- cubic Mn2CoAl (F-43m, #216), (110) biaxial strain, ε = +1.5%: DFT (r2SCAN) elastic strain energy 5.218 meV per atom, mean in-plane stress σ∥ (positive = tensile) 4.214 GPa
- rhombohedral InGa3P2As2 (R3m, #160), sheared by +3.38% between the [0001] and [1-100] axes: WC elastic strain energy 2.916 meV per atom, tangential stress 1.200 GPa
- 3R-MoS2 (R3m, #160), uniaxially strained by +1% along [1-100]: DFT (LDA) elastic strain energy 1.181 meV per atom, uniaxial stress σ (positive in tension) 2.246 GPa
- monoclinic Hf3TiO8 (C2/m, #12), -2.4% biaxial (001) strain at constant perpendicular cell length: SevenNet-0 (machine-learned potential) elastic strain energy 21.29 meV per atom, mean in-plane stress σ∥ (positive = tensile) -11.95 GPa
- stibnite Sb2S3, (001) biaxial strain, ε = +3%: r2SCAN+D3(BJ) elastic strain energy 8.562 meV per atom, mean in-plane stress σ∥ (positive = tensile) 1.773 GPa
- tetragonal AgHg2GaTe4 (I-42m, #121), (001) biaxial strain, ε = -1.2%: DFT (LDA) elastic strain energy 1.345 meV per atom, mean in-plane stress σ∥ (positive = tensile) -0.576 GPa
- monoclinic La2AgAuIn2Ga4 (C2, #5), (001) biaxial strain, ε = +1.6%: PET-OMat-S (machine-learned potential) elastic strain energy 4.388 meV per atom, mean in-plane stress σ∥ (positive = tensile) 1.911 GPa
- monoclinic CdSnO3 (P21/m, #11), [010] axis strained by -2.25%, remaining dimensions unchanged: WC elastic strain energy 4.786 meV per atom, uniaxial stress σ (positive in tension) -4.534 GPa
- monoclinic Ga3AlPN3 (Pm, #6), [100] axis strained by +1.6%, remaining dimensions unchanged: DFT (r2SCAN) elastic strain energy 3.366 meV per atom, uniaxial stress σ (positive in tension) 5.103 GPa
- rhombohedral Hg3ZnSTe3 (R3m, #160), (11-20) biaxial strain, ε = +1.2%: SevenNet-0 (machine-learned potential) elastic strain energy 0.220 meV per atom, mean in-plane stress σ∥ (positive = tensile) 0.571 GPa
- SrZrSi2O7 (C2), +2% biaxial strain in the (001) plane: DFT-PBEsol elastic strain energy 6.305 meV per atom, mean in-plane stress σ∥ (positive = tensile) 3.926 GPa
- orthorhombic InGaPSb (Pmm2, #25), uniaxially strained by -1.5% along [100]: CHGNet 0.3.0 (machine-learned potential) (remark: doubtful: it relaxed to a cell whose proportions differ from the given one's by over 8%) elastic strain energy 0.556 meV per atom, uniaxial stress σ (positive in tension) -0.401 GPa
- tetragonal InAl4Sb5 (I-4m2, #119), -2.4% biaxial (001) strain at constant perpendicular cell length: DFT (LDA) elastic strain energy 13.73 meV per atom, mean in-plane stress σ∥ (positive = tensile) -3.293 GPa
- wurtzite CdSe, uniaxially strained by -1.5% along [11-20]: DFT-PBEsol elastic strain energy 0.856 meV per atom, uniaxial stress σ (positive in tension) -0.650 GPa
- cubic Na2PdH6 (Fm-3m, #225), uniaxially strained by +3% along [001]: MS0 elastic strain energy 1.137 meV per atom, uniaxial stress σ (positive in tension) 1.182 GPa
- tetragonal BeZnS2 (P-4m2, #115), (001) biaxial strain, ε = -1.5%: DFT-PBEsol elastic strain energy 3.308 meV per atom, mean in-plane stress σ∥ (positive = tensile) -1.964 GPa
- tetragonal Sr4SnTe5 (I4/mmm, #139), [001] axis strained by +1.5%, remaining dimensions unchanged: SG4 elastic strain energy 2.061 meV per atom, uniaxial stress σ (positive in tension) 1.253 GPa
- cubic Ca2PdAu (Fm-3m, #225), +1% biaxial (110) strain at constant perpendicular cell length: PET-OMat-S (machine-learned potential) elastic strain energy 1.604 meV per atom, mean in-plane stress σ∥ (positive = tensile) 1.079 GPa
- rhombohedral InGa4PAs4 (R3m, #160), (0001) biaxial strain, ε = -0.75%: DFT (r2SCAN) elastic strain energy 1.328 meV per atom, mean in-plane stress σ∥ (positive = tensile) -1.232 GPa
- MgHfN2 (R-3m), -1.5% uniaxial strain along [0001], other dimensions held: PET-OMAD-S (machine-learned potential) elastic strain energy 2.893 meV per atom, uniaxial stress σ (positive in tension) -5.572 GPa
- tetragonal RbK2ReO4 (I-4, #82), (001) biaxial strain, ε = -1.6%: r2SCAN+rVV10 elastic strain energy 2.587 meV per atom, mean in-plane stress σ∥ (positive = tensile) -1.387 GPa
- half-Heusler TiCoSb (F-43m, #216), +2.4% biaxial (001) strain at constant perpendicular cell length: DFT (LDA) elastic strain energy 20.00 meV per atom, mean in-plane stress σ∥ (positive = tensile) 8.569 GPa
- tetragonal AlPS4 (I-4, #82), (001) biaxial strain, ε = -1%: PET-OMAD-S (machine-learned potential) elastic strain energy 0.279 meV per atom, mean in-plane stress σ∥ (positive = tensile) -0.204 GPa
- 8H-ZnS, (10-10) biaxial strain, ε = -3.6%: DFT-PBEsol elastic strain energy 22.07 meV per atom, mean in-plane stress σ∥ (positive = tensile) -5.192 GPa